A surface Hf atom (bonded to 3 O and 4 F, and to F of the adsorbate; 2.1 Å below the adsorbate-free surface's top heavy atom) beside intact adsorbed HF on fluorinated monoclinic HfO2(-111), with 18.3 F per nm² (coverage 0.76 per nm²) was studied in HSE06 ΔSCF on r²SCAN+rVV10 geometries (remark: its lab check passed, but had no case like this; the surface is metastable, as it has a lower form; a bond of the surface opens; less sure for a transition metal in a compound), where its core-level Hf 4f7/2 binding-energy shift (relative to the substrate's own line) equals 1.14 eV.

Within HSE, a scandium atom occupying a magnesium lattice site adjacent to a gallium atom occupying a magnesium lattice site in rock-salt MgO (charge +1, spin 1/2, about C2v symmetry, nucleus: O with 1 Ga at 2.02 Å and 5 Mg at 2.11 to 2.15 Å, 2.02 Å from the atom with the most spin, mean of 2 alike) (remark: this charge is never the stable one) is found to have a net p spin on the atom (in its PAW sphere) of 0.039 electrons.

Within HISS, the oxygen vacancy with an added chlorine atom near the interface of amorphous Al2O3 deposited on monolayer MoS2 (1.5 Å into the amorphous Al2O3 from interface 1) (remark: one site in one model; not checked against measurements) is found to have a binding energy (positive if bound) relative to a free Cl atom (charge +1 before and after) of 5.36 eV.

Within r²SCAN+rVV10//rev-vdW-DF2, the reaction 5 Ti(CH3)Cl3(g) + 54 SiH2I2(g) → Ti5Si3(s) + 36 SiHI3(g) + 15 SiH3Cl(g) + 11 H2(g) + 5 CH4(g) (remark: this method missed its lab check, putting depositions too far uphill) is found to have an electronic reaction energy of -3.11 eV, a reaction free energy with each gas at 1 bar (200 °C) of -4.60 eV, a reaction free energy with each gas at 1 bar (300 °C) of -4.94 eV and a reaction free energy with each gas at 1 bar (400 °C) of -5.35 eV.

A C atom (bonded to H and 2 C, and to Ru and Al of the surface) of intact adsorbed CoCp2 on clean RuAl(110) surface (coverage 1.00 per nm²) was studied in r²SCAN+rVV10 (remark: partly dissociated, with a bond stretched by over 18%; may be in another magnetic state; at best metastable, as a reacted form is lower), where its bond length C-H equals 1.09 Å, its shortest bond length C-C equals 1.45 Å, its longest bond length C-C equals 1.50 Å, its bond length C-Ru (to the surface) equals 2.30 Å, its bond length C-Al (to the surface) equals 2.31 Å and its height above the adsorbate-free surface's top heavy atom equals 2.0 Å.

InAlP2 (P-4m2) with Si on 6.25% of the P sites (1.4×10²¹ cm⁻³) (ordered alloy, periodic array of neutral dopants, at the undoped r2SCAN lattice, no spin-orbit coupling) was studied in r²SCAN (remark: the same calculation in HSE06 missed its lab check), where its optical effective mass (undoped host with as many holes in rigid bands) equals 0.694 m_e and its unscreened plasma energy (undoped host with as many holes in rigid bands) equals 1.64 eV.

the reaction Al(MeCp)Cl* → AlCl* + (MeCp)* on Al-terminated D023-ZrAl3(110) was studied in rev-vdW-DF2 (remark: this method missed its lab check), where its activation barrier from the adsorbed reactant equals 0.44 eV.

a (100)-oriented tetragonal HfO2 film (P42/nmc) sandwiched between short-circuited tantalum-terminated TaN(111) electrodes (8 cation planes thick, clamped to the polar phase's lattice, pseudocubic indices, fourfold axis in the plane along the polar phase's long axis, rock-salt TaN strained to fit the film, abrupt single-domain model, at the narrower of its two interfaces) was studied in r²SCAN+rVV10 (remark: not checked against measurements; an electrode reconstructed; the film reconstructed here), where its areal density of contacts from the film's O to the electrode's Ta equals 22.9 per nm², its shortest length of contacts from the film's O to the electrode's Ta equals 2.07 Å, its mean length of contacts from the film's O to the electrode's Ta equals 2.20 Å, its areal density of contacts from the film's Hf to the electrode's Ta equals 28.0 per nm², its shortest length of contacts from the film's Hf to the electrode's Ta equals 2.88 Å and its mean length of contacts from the film's Hf to the electrode's Ta equals 3.37 Å.

Within ωB97M-V//ωB97X-D3(BJ), the vapour-phase ligand metathesis SiH2I2 + Si(CH3)3(N(CH3)2) → SiHI2N(CH3)2 + SiH(CH3)3 is found to have a Eckart tunneling factor at the highest transition state (100 °C) of 1, a Eckart tunneling factor at the highest transition state (200 °C) of 1, a Eckart tunneling factor at the highest transition state (300 °C) of 1 and a Eckart tunneling factor at the highest transition state (400 °C) of 1.

Within DD-r²SCAN, Au on Si's site in zinc-blende SiGe [F-43m] (an ordered alloy, in its lowest form at each charge) (remark: the spin is unsure; not checked against measurements) is found to have a transition level above valence band (+1/0) of 0.22 eV, a pressure coefficient of the transition level's height above the valence band (+1/0) of 0 meV/GPa and a pressure coefficient of the transition level's depth below the conduction band (+1/0) of -16 meV/GPa.

Cu_i at the threading screw dislocation (b = c) in GaN [No. 186] (Burgers vector [0001], line along [0001], lowest core structure found, one defect per 10.4 Å of line) was studied in HSE06 on r²SCAN geometries (remark: not checked against measurements), where its most stable charge state (at the core, Fermi level at mid-gap) equals 1 e, its most stable charge state (in the bulk, Fermi level at mid-gap) equals 1 e, its transition level above the bulk valence band (+1/-1, at the core) equals 2.31 eV and its transition level above the bulk valence band (-1/-2, at the core) equals 2.81 eV.

Within r²SCAN, a silicon atom occupying a gallium lattice site adjacent to an iron atom occupying a gallium lattice site in beta-Ga2O3 [No. 12] (in its lowest form at each charge) (remark: not checked against measurements) is found to have a relaxation volume (charge +1, Fermi level at the valence band top) of -2.8 Å³ and a relaxation volume (charge +1, Fermi level at the conduction band bottom) of 4.4 Å³.

An ordered monolayer of the amine C4H11N (R-NH2 → RNH2*, R = butyl) on bare Pd(111) (5.09 molecules per nm², 1 per cell) was studied in optB88-vdW on rev-vdW-DF2 geometries (remark: not checked against measurements; r2SCAN+rVV10's magnetism here may be an artefact), where its reaction energy per molecule (from the uncoated surface and the gas, negative if favourable) equals -1.23 eV.

A copper atom occupying an aluminum lattice site in ordered Ga0.75Al0.25P [No. 215] (an ordered alloy, with the pure elements as reservoirs) was studied in HSE (remark: not checked against measurements), where its formation energy with Fermi level in mid gap equals 2.24 eV, its most stable charge with Fermi level in mid gap equals -2 e, its formation energy with Fermi level at valence band top (charge 0) equals 3.02 eV, its formation energy with Fermi level at valence band top (charge -1) equals 3.51 eV and its formation energy with Fermi level at valence band top (charge -2) equals 4.53 eV.

Within r²SCAN+rVV10, a single W adatom on Ti(0001) under 3% of biaxial tension (remark: not checked against measurements; functionals disagree on its spin) is found to have a hopping diffusion barrier in the easiest direction of 0.128 eV and a barrier for exchange with a surface atom of 0.496 eV.

Sn on S's site in Zn4SeS3 [P-43m] (an ordered alloy, in the growth that favours it most, with chemical potentials relative to the elements of 0 eV for Sn and -1.97 eV for S) was studied in r²SCAN with HSE06 band edges (remark: an unsure finite-size correction; not checked against measurements), where its formation energy with Fermi level at valence band top (charge +4) equals -0.35 eV and its formation energy with Fermi level at valence band top (charge +3) equals 0.50 eV.

Within RPBE on r²SCAN geometries, a neutral rhodium monovacancy in RhSi [No. 62] (remark: not checked against measurements) is found to have a formation energy (against bulk Rh) of 2.72 eV.

the reaction Rh(MeCp)(chd)* → Rh(MeCp)* + chd* on Rh(211) precovered with 7.9 O per nm² (1.78 nm² cell, chd: 1,3-cyclohexadiene) was studied in rev-vdW-DF2 (remark: the barrier may be too high, as the path starts above the reactants' lowest state; the surface itself rearranges; the layer rearranges into a higher form than its reference, and a lower one may exist), where its Rh-C distance in the transition state (breaking bond) equals 2.52 Å, its magnitude of the transition state's imaginary frequency (rigid slab) equals 21 cm-1, its net Bader charge on the adsorbate in the transition state equals 0.19 e and its zero-point correction to the forward barrier equals -0.02 eV.

An O atom (bonded to 2 Ga and 1 Zn; 2.96 Å from the defect) at an O vacancy (charge 0; the missing O was bonded to 1 Ga and 3 Zn; nearest metals Zn at 1.6 Å, Ga at 1.6 Å, Zn at 1.8 Å, Ga at 3.0 Å and Zn at 3.0 Å) in amorphous Ga-Zn oxide (Ga:Zn = 1:1) was studied in HSE06 on r²SCAN geometries (remark: such values missed their lab check; a learned potential made the glass), where its quadrupole coupling C_Q of ¹⁷O equals 6.42 MHz.

The reaction In-O-H* + TiCl4 → In-O-TiCl3* + HCl (next cycle's ligand exchange; following O-H* + InMe3 → O-InMe2* + CH4 and then O-InMe2* + H2O → O-InMe(OH)* + CH4 and then O-InMe(OH)* + H2O → O-In(OH)2* + CH4; the grafted In is bonded to one O and one OH of the surface) on OH-terminated α-cristobalite SiO2(101) with 4.9 OH nm⁻² as single silanols (1.63 nm² cell) was studied in transition-state theory on HSE06-D3(BJ)//r²SCAN+rVV10 (remark: r2SCAN+rVV10 missed its lab check on barriers; a lower path may exist; other bonds change too; the starting surface has a lower form), where its log10 of the rate constant of crossing the barrier in s⁻¹ (from the adsorbed state, 100 °C) equals 0.0, its log10 of the rate constant of crossing the barrier in s⁻¹ (from the adsorbed state, 200 °C) equals 2.8, its log10 of the rate constant of crossing the barrier in s⁻¹ (from the adsorbed state, 300 °C) equals 4.6 and its log10 of the rate constant of crossing the barrier in s⁻¹ (from the adsorbed state, 400 °C) equals 5.9.

Within LAK with a full core hole on r²SCAN geometries, an O atom (of a hydroxyl; neighbours Zn at 2.03 Å (which has 5 O), Zn at 2.05 Å (4 O), In at 2.26 Å (6 O); H at 0.969 Å; 0.97 Å from the defect) at interstitial H (charge +1; as a hydroxyl; nearest metals Zn at 2.4 Å, Zn at 2.4 Å, Zn at 2.5 Å, Zn at 2.6 Å and In at 2.8 Å) in amorphous In-Zn-O with In:Zn = 1:2 (remark: such values missed their lab check; a learned potential made the glass) is found to have a shift of the onset of the O K-edge absorption (relative to the same atom without the defect) of 1.31 eV and a shift of the centroid of the O K-edge absorption (relative to the same atom without the defect) of 0.82 eV.

Within r²SCAN, an O atom (bonded to 4 In at 2.10 to 2.62 Å) in non-crystalline In–Ga–Zn oxide with [In]:[Ga]:[Zn] = 4:1:1 (defect-free, quenched sample 6) (remark: such values missed their lab check; a learned potential made the glass) is found to have a quadrupole coupling C_Q of ¹⁷O of 1.85 MHz and a field-gradient asymmetry η of 0.80.

Ta in fcc Ir (at the Σ3 (112)[1-10] STGB) (substituting for Ir, 1.38 solute atoms per nm²) was studied in PBEsol+SOC + Landauer transport (remark: the same calculation in r2SCAN missed its lab check on pure metals' clean boundaries; the solute hardly binds there; the solute's site lies off the boundary plane; may not be converged), where its specific resistance added to the clean boundary's equals 0.077 fΩ m², its specific resistance equals 0.679 fΩ m², its mean electron reflection probability equals 56.3 % and its Landauer conductance per area equals 0.8300 ×10¹⁵ S/m².

Within r²SCAN, HfO2 in the non-polar Pbcn orthorhombic phase with uncompensated vacancies at 3.12% of the O sites (clamped to the polar phase's (111) plane at +2% biaxial strain, in its own lowest orientation, Hf32O62 cell) (remark: not checked against measurements) is found to have an energy relative to the polar Pca21 film of 39.7 meV per formula unit.

Within rev-vdW-DF2//r²SCAN+rVV10, the reaction Pb* + F* + H(Me2amd)(g) → Pb(Me2amd)* + HF(g) (Me2amd = N,N'-dimethylacetamidinate) at a top Pb atom (originally bonded to 7 F) on β-PbF2(111) (1.35 nm² cell) (remark: not checked against measurements; may include a rearrangement of the surface) is found to have a reaction energy of the ligand's uptake of 1.24 eV.

the splitting of adsorbed MoO2Cl2 into adsorbed MoOCl2 and one oxygen adatom on Si-terminated Mo3Si(110) with silicon predeposited at an areal density of 8.9 atoms/nm² (1.35 nm² cell) was studied in harmonic transition-state theory on rev-vdW-DF2 (remark: this method missed its lab check on clean surfaces' barriers; may be too fast, as any rise to the separated fragments isn't counted), where its log10 of the reaction probability per collision from the gas (300 °C) equals 0.0.

Within LAK on r²SCAN geometries, MgZnO2 (Pmc21) with 12.5% of the Mg sites occupied by Sn (2.6×10²¹ cm⁻³) (ordered alloy, periodic array of neutral dopants, at the undoped r2SCAN lattice, no spin-orbit coupling) (remark: not checked against measurements; the host is distorted throughout the cell) is found to have a mean energy of the Sn p level in the conduction band (above the valence band edge) of 5.46 eV, a bottom of the Sn p level in the conduction band (above the valence band edge) of 4.99 eV, a top of the Sn p level in the conduction band (above the valence band edge) of 6.54 eV, a filling of the Sn p level in the conduction band of 0.0 % and a share on Sn of the Sn p level in the conduction band of 30 %.

Within r²SCAN, 2H-CdS (P6₃mc) with Br substituting for 2.78% of the S, 5.5×10²⁰ cm⁻³ (periodic array of neutral dopants, at the undoped r2SCAN+rVV10 lattice, no spin-orbit coupling) (remark: not checked against measurements) is found to have a shift of the valence band edge on doping (aligned at the host's cores) of -0.026 eV, a spectral weight kept by the valence band edge of 95 %, a share of the valence band edge on Br of 0.4 %, a shift of the conduction band edge on doping (aligned at the host's cores) of -0.047 eV, a spectral weight kept by the conduction band edge of 100 % and a share of the conduction band edge on Br of 0.8 %.

Within HISS, a zinc monovacancy adjacent to a tin atom occupying a gallium lattice site in InGaZnO4 [No. 10] (with its cations ordered, net spin 1 μB at charge +2 and 0 μB at charge +1) (remark: one charge is never the lowest (negative U)) is found to have a mass-weighted displacement ΔQ between the charge states (+2/+1) of 3.16 amu^½ Å and a largest displacement of an atom between the charge states (+2/+1) of 0.26 Å.

the reaction Ni(Me-amd)2(g) + 1/3 Si3H8(g) → NiSi(s) + 2 CH3NC(CH3)NCH2(g) + 7/3 H2(g) (Me-amd: N,N'-dimethylacetamidinate) was studied in RPBE//rev-vdW-DF2 (remark: this method missed its lab check, putting depositions too far uphill), where its electronic reaction energy equals 0.47 eV, its reaction free energy with each gas at 1 bar (200 °C) equals -1.72 eV, its reaction free energy with each gas at 1 bar (300 °C) equals -2.10 eV and its reaction free energy with each gas at 1 bar (400 °C) equals -2.49 eV.

Within optB86b-vdW on r²SCAN geometries, Rh migration by the vacancy mechanism in NiSi2 [Fm-3m] (on Si's site, paired with a vacancy of Si) (remark: not checked against measurements; a lower, disordered structure isn't counted; an upper bound; activation energies built on it missed their lab check) is found to have a migration barrier (in all three dimensions) of 1.40 eV and a top of the highest hop in which the guest moves (above the lowest guest-vacancy pair) of 0.39 eV.

The reaction BCl3 → BCl2* + Cl* (dissociative adsorption) on TiN(100) clean surface (1.16 nm² cell) was studied in RPBE//r²SCAN+rVV10 (remark: not checked against measurements), where its reaction energy (from the separated reactants to the product) equals -0.70 eV and its reaction energy (from the separated reactants to the product, at the best site found) equals -1.03 eV.